Calculated properties

| crystal | space group | method | result |
|---|---|---|---|
| K3DyAs2S8 | C2/c | r2SCAN+rVV10 | C11 38.2 GPa; C12 12.2 GPa; C13 17.6 GPa; C22 28.5 GPa; C23 9.1 GPa; C33 45.1 GPa |
| NiCrTe4 | C2/m | r2SCAN+rVV10 | C11 48.8 GPa; C12 24.0 GPa; C13 40.4 GPa; C22 89.8 GPa; C23 38.0 GPa; C33 56.3 GPa |
| MgCu6Si2 | P4/mmm | r2SCAN meta-GGA | C11 205 GPa; C12 41.7 GPa; C13 119 GPa; C33 183 GPa; C44 40.4 GPa; C66 6.1 GPa |
| orthorhombic germanium(II) sulfide | Pnma | r2SCAN+rVV10 | C44 42.5 GPa; C55 19.2 GPa; C66 24.6 GPa |
| La2Pd5Ag | I4/mmm | r2SCAN meta-GGA | C11 171 GPa; C12 75.8 GPa; C13 84.3 GPa; C33 173 GPa; C44 46.6 GPa; C66 44.0 GPa |
| Co2Ni3Pt3 | Immm | r2SCAN meta-GGA | C44 102 GPa; C55 120 GPa; C66 154 GPa |
| SrPt4Ge2 | P4_2/mnm | r2SCAN meta-GGA | C11 207 GPa; C12 129 GPa; C13 132 GPa; C33 240 GPa; C44 56.6 GPa; C66 72.7 GPa |
| Mg4Sn3 | Immm | r2SCAN meta-GGA | C44 6.5 GPa; C55 3.9 GPa; C66 14.5 GPa |
| Mg4Cu2Ga5 | P2/m | r2SCAN meta-GGA | C11 125 GPa; C12 55.5 GPa; C13 46.9 GPa; C22 72.4 GPa; C23 44.9 GPa; C33 123 GPa |
| Sr2BiO4 | Pbam | r2SCAN meta-GGA | C11 181 GPa; C12 68.9 GPa; C13 59.1 GPa; C22 128 GPa; C23 74.5 GPa; C33 191 GPa |
| Sc4GeAsTe2 | P2/m | r2SCAN meta-GGA | C44 58.6 GPa; C55 58.4 GPa; C66 51.0 GPa; C15 -14.8 GPa; C25 14.8 GPa; C35 -0.2 GPa |
| Pd8GaGe2 | C2/m | r2SCAN meta-GGA | C11 183 GPa; C12 130 GPa; C13 132 GPa; C22 225 GPa; C23 164 GPa; C33 201 GPa |
| fluoro-tremolite Ca2Mg5Si8O22F2 | - | r2SCAN meta-GGA | C44 79.2 GPa; C55 71.3 GPa; C66 48.9 GPa; C15 -14.2 GPa; C25 -7.2 GPa; C35 -39.1 GPa |
| C4H18Cl6Hg3N2O2S2 | P-1 | r2SCAN+rVV10 | C11 38.1 GPa; C12 18.7 GPa; C13 23.6 GPa; C22 36.9 GPa; C23 15.2 GPa; C33 42.4 GPa |
| YCoAl11 | C2/m | r2SCAN meta-GGA | C46 -10.0 GPa |
| BaRhIn5 | P4/mmm | r2SCAN meta-GGA | C11 105 GPa; C12 31.1 GPa; C13 30.6 GPa; C33 92.0 GPa; C44 32.8 GPa; C66 34.5 GPa |
| CsHoZnSe3 | Cmcm | r2SCAN+rVV10 | C44 11.0 GPa; C55 25.5 GPa; C66 17.9 GPa |
| CuMnSnS4 | Imma | r2SCAN meta-GGA | C44 49.2 GPa; C55 46.6 GPa; C66 17.0 GPa |
| AgZn2Al3 | Cmc21 | r2SCAN meta-GGA | C44 29.8 GPa; C55 42.8 GPa; C66 55.1 GPa |
| Ni2In-type dirubidium sulfide | - | r2SCAN+rVV10 | C11 42.5 GPa; C12 30.3 GPa; C13 8.5 GPa; C33 30.3 GPa; C44 13.4 GPa |
| La2CuZn3 | Pmm2 | r2SCAN meta-GGA | C11 60.6 GPa; C12 45.6 GPa; C13 40.6 GPa; C22 111 GPa; C23 54.3 GPa; C33 114 GPa |
| MgZrRh | P4/nmm | r2SCAN meta-GGA | C11 180 GPa; C12 77.8 GPa; C13 59.8 GPa; C33 103 GPa; C44 66.2 GPa; C66 63.1 GPa |
| Mg8NiZn2 | C2/m | r2SCAN meta-GGA | C44 40.3 GPa; C55 20.2 GPa; C66 26.7 GPa; C15 -7.1 GPa; C25 -0.6 GPa; C35 9.9 GPa |
| V6WMo2 | Fmmm | r2SCAN meta-GGA | C44 89.5 GPa; C55 57.2 GPa; C66 59.8 GPa |